We ran r2SCAN+SOC on TaTiV3Cu (space group R3m) (remark: doubtful: it includes the strain energy of another functional's geometry) and found that its ΔE_mix vs. R-3m Ti2V3Cu and R-3m Ta2V3Cu is 5.911 meV/atom.